Calculated properties

HISS run on monoclinic HfO2 (space group P2_1/c), aluminum–vacancy defect pair (Al_Hf–Va_O), O site in a shell of 3 Hf, mean radius 2.08 Å, charge states 0 and -1 with net moments of 1 μB and 0 μB respectively, the -1 state being metastable finished: generalized coordinate change ΔQ, charge states 0/-1 = 3.12 amu^½ Å, largest single-atom relaxation between charge states 0 and -1 = 0.17 angstrom
RPBE//rev-vdW-DF2 run on AlH3(N(CH3)3) adsorbed on Al/Rh-terminated RhAl(110) precovered with 15.8 Rh per nm², 1.01 nm² surface supercell (remark: the same calculation in rev-vdW-DF2 missed its lab check on clean surfaces; an adsorbed state may be short-lived; it may split as it lands) finished: Ead (negative = bound) = -2.58 eV
ωB97M-V/SMD//B3LYP-D4 with no outer waters run on [Sn(C3H4N2)2(H2O)2]²⁺ in aqueous solution, distorted seesaw, singlet, ligand bound by 2 ring N, protonated at ring N ×2; ligand, in any protonation state: imidazole finished: ε_HOMO = -9.473 eV, LUMO level (possibly a diffuse orbital) = 0.639 eV, solvation free energy (continuum model) = -768.5 kJ/mol, dipole moment in the center-of-mass frame = 9.45 D
r2SCAN molecular dynamics run on GaP (gallium phosphide) (space group F-43m), recoiling P atom, single 20.6 eV recoil along [-0.2 -1 -0.57] in a 144-atom cell at 0 K, 4-fold Ga coordination, launched 29° from the vector to a bonded neighbour, initial line of flight passing 1.1 Å from the Ga atom 2.1 Å ahead (remark: may be off, as a trajectory didn't conserve energy well) finished: displacement of the primary knock-on atom from its lattice site at 38.06 fs = 2.65 angstrom, displacement of the primary knock-on atom from its lattice site at 58.69 fs = 2.89 angstrom, displacement of the primary knock-on atom from its lattice site at 85.79 fs = 2.92 angstrom, displacement of the primary knock-on atom from its lattice site at 130.67 fs = 3.48 angstrom, displacement of the primary knock-on atom from its lattice site at 192.72 fs = 3.35 angstrom, displacement of the primary knock-on atom from its lattice site at 289.4 fs = 2.61 angstrom
DFT (r2SCAN) run on AlN in the NaCl (B1) structure containing 16.7% lithium and 16.7% tantalum on the metal sites, cell and ions relaxed to zero stress, single Al32Li8Ta8N48 SQS cell (remark: not checked against measurements) finished: lattice parameter a = 4.143 angstrom
HSE06 ΔSCF on r2SCAN+rVV10 geometries run on clean m-ZrO2(-111), Si atom (bonded to 3 H and N, and to O of the surface) of intact adsorbed trisilylamine, adsorbed at an areal density of 0.75/nm² (remark: not checked against measurements; at best metastable, as a reacted form is lower) finished: shift in Si 2p3/2 binding energy from that of Si bonded to 3 H and N in SiH3(NSi2H6) vapor = -1.39 eV
RPBE run on in-plane diffusion of Re in the Σ3 (111)/[1-10] symmetric tilt GB of BCC Mo (remark: the same calculation in r2SCAN missed its lab check) finished: diffusion barrier of the Re_MoV_Mo pair along [1-10] = 1.35 eV, diffusion barrier of the Re_MoV_Mo pair along [11-2] = 1.81 eV, migration activation energy Em of interstitial(cy) Re parallel to [1-10] = 1.31 eV, migration activation energy Em of interstitial(cy) Re parallel to [11-2] = 1.31 eV
RPBE//r2SCAN+rVV10 run on 4H-SiC(000-1), with one H on each top C atom, after adsorbing 6.1 H per nm², reaction H(g) → H(surface), 0.98 nm² cell (remark: r2SCAN+rVV10 missed its lab check on metals; a rebuilt layer, which a real surface needn't reach; on the hexagonally stacked one of this polytype's two terraces) finished: avg. reaction energy, zero to current coverage = -2.11 eV
transition-state theory on rev-vdW-DF2//r2SCAN+rVV10 run on hydroxylated α-Al2O3 (0001) with a bridging OH density of 15.3 nm⁻², reaction O-H* + InCp → O-In* + CpH (first ligand exchange), 1.37 nm² surface cell (remark: r2SCAN+rVV10 missed its lab check on barriers) finished: log10 of the gas-surface reaction rate per available site (s⁻¹) at a reactant partial pressure of 1 Torr and 100 °C = -6.9, log10 of the gas-surface reaction rate per available site (s⁻¹) at a reactant partial pressure of 1 Torr and 200 °C = -5.1, log10 of the gas-surface reaction rate per available site (s⁻¹) at a reactant partial pressure of 1 Torr and 300 °C = -3.9, log10 of the gas-surface reaction rate per available site (s⁻¹) at a reactant partial pressure of 1 Torr and 400 °C = -3.0, log10 of the rate constant (s⁻¹) for reaction from the adsorbed state at 100 °C = -1.5, log10 of the rate constant (s⁻¹) for reaction from the adsorbed state at 200 °C = 1.5
optB86b-vdW on r2SCAN geometries run on TaC (tantalum carbide) (space group Fm-3m), interstitial rhodium diffusion (remark: not checked against measurements) finished: migration energy for three-dimensional diffusion = 1.63 eV, dissolution energy of Rh at the rate-limiting saddle point (reference: bulk rhodium) = 9.86 eV
r2SCAN+rVV10 run on amorphous SiO2 with an areal fluorine density of 4.1 atoms/nm², etch step (*O)2SiF2 + NF3(g) → (*O)SiF3 + *ONF2 (NF3 breaking the Si-O back bond), reacting Si: initial d(Si-F) = 1.56, 1.58 Å, d(Si-O) = 1.60, 1.61 Å, 1.61 Å bond broken, 1.45 nm² supercell (remark: not checked against measurements; one patch of a glass that a learned potential made; one site of one small amorphous model; the surface is metastable, as it has a lower form) finished: adsorption energy of the pre-reaction complex (negative if exothermic) = -0.32 eV, product energy relative to the separated reactants = -0.29 eV, net energy change from non-interacting reactants to product at the preferred site among those tested = -0.43 eV
DFT (PBEsol) run on bixbyite In2O3 (space group Ia-3), interstitial C, charge +4 finished: separation between the carbon atom and each of its 3 nearest oxygen atoms = 1.29 angstrom, force constant k of the C–O stretch (3 nearest O atoms) = 35.6 eV/Å², nearest-neighbor C–In distance = 2.60 angstrom, C–In stretching force constant for the nearest In atom = 6.1 eV/Å²
DFT (PBEsol) run on O-deficient, Y-doped monoclinic HfO2 (P21/c), 12.5% of cation sites holding Y and 3.12% of O sites empty for charge neutrality, εxx = εyy = -2% referred to the polar phase's (001) plane, this phase's own lowest-energy orientation, one SQS realization, Hf28Y4O62 (remark: not checked against measurements) finished: shortest pseudocubic lattice parameter = 4.954 angstrom, middle pseudocubic lattice parameter = 5.134 angstrom, long-axis lattice parameter of the pseudocubic cell = 5.383 angstrom
DFT (r2SCAN) run on vacancy-compensated Na-substituted B1-ZnO (dopant cation fraction 8.33%, 4.17% of O sites empty), cell and ions relaxed to zero stress, single Zn44Na4O46 SQS cell (remark: not checked against measurements) finished: lattice parameter a = 4.288 angstrom
DFT (PBEsol) run on Mg2/Al(111), no reaction with the surface (remark: the same calculation in r2SCAN+rVV10 missed its lab check) finished: E(heaped or upright) − E(flat-lying) = 1.00 eV
DFT (r2SCAN) run on diamond-cubic Ge (space group Fd-3m), In on Ge's site next to interstitial Li, at the measured lattice, charge 0, C3v symmetry, local vibrational mode: the 2nd highest of 2, 2-fold degenerate finished: proportion of the vibrational mode's kinetic energy localised on the lithium of the defect = 0.73, kinetic energy fraction of the mode localized on a Ge neighbor at 2.56 Å from the defect Li = 0.06, mode KE fraction on one Ge at 2.57 Å from defect Li (higher of 2 values) = 0.06, lower of the kinetic energy distribution (KED) fractions for the 2 germanium atoms 2.57 Å from the defect's lithium = 0.06